Calculations on a (110) thin film of Al<sub>2</sub>Se<sub>3</sub> (thickness ≈ 7 Å, S substituted for the outermost Se) with HSEsol yield a calculated energy gap of 3.36 eV. With r2SCAN meta-GGA, we obtain for AlIrRuZr (No. 216) (remark: doubtful: the gap is so narrow that the bands may be inverted) a harmonic mean of the directional hole effective masses of 0.107 mₑ. With r2SCAN meta-GGA, we obtain for Al<sub>3</sub>Ga<sub>2</sub>InP<sub>6</sub> (No. 156) a calculated maximum gap around the Fermi energy of 1.547 eV and a calculated E<sub>gap</sub> (HOMO-LUMO) of 1.547 eV. With r2SCAN meta-GGA, we obtain for Cu<sub>2</sub>Hf (No. 191) a formation energy of -0.14 eV atom⁻¹. Calculations on V<sub>Ba</sub> (q = 0) (7-fold site) in Ag<sub>3</sub>MgBa<sub>3</sub> (No. 2) (28-atom host supercell, chemical potentials taken from the elemental phases) with SevenNet-0 (machine-learned potential) yield an E<sub>form</sub> of 1.33 eV. Calculations on the (010) face of SnZnO<sub>3</sub> (No. 30) (film 3.9 angstroms in thickness) with HSE06 hybrid DFT yield a VBM depth below vacuum of 7.14 eV. Calculations on V<sub>2</sub>Nb (No. 194) with DFT (PBEsol) yield a K<sub>0</sub> of 199 GPa. Calculations on the (11-20) face of PdTiGe (No. 187) (film 4.3 angstroms in thickness) with DFT-LDA yield an E<sub>vac</sub> − E<sub>F</sub> of 4.86 eV.